Simulation summary

formula	system	theory	remark	core-level O 1s binding-energy shift (relative to the mean line inside the amorphous InGa3Zn2O8 without the defect) [eV]
amorphous HfO2 film on amorphous InGa3Zn2O8	O atom (bonded to 1 H at 0.96 Å, 1 Ga at 1.85 Å and 1 In at 2.34 Å; bonded to the added H; 3.4 Å into the amorphous InGa3Zn2O8 from the interface) at C on O's site with added H (charge +7; 2.9 Å into the amorphous InGa3Zn2O8 from the interface) in a stack	r2SCAN ΔSCF on HSE06 geometries	atoms' shifts narrowly missed their lab check; one small model of the interface; includes a wider rearrangement of the stack; an unsure alignment; atoms move off their sites	2.67